DFT results

According to PBEsol on HSE06 geometries, the point defect $\mathrm{Fe_{Si}}$ in beta-Si$_{3}$N$_{4}$ (#176) (charge +1, spin 5/2, about Cs symmetry, nucleus: N with 2 Si at 1.74 Å and 1 Fe at 1.85 Å, 1.85 Å from the atom with the most spin) (remark: a state with opposed spins is lower; not HSE06's ground state; not a gapped ground state in this method) has a ¹⁴N Fermi contact hyperfine constant of 0.53 MHz, a ¹⁴N dipolar HFCC A$_{dip}$ (A∥ = A$_{iso}$ + 2A_dip) of 1.83 MHz, a C$_{Q}$(¹⁴N) of 1.53 MHz and a spin density integrated over the atom's Voronoi cell of 0.166 electrons.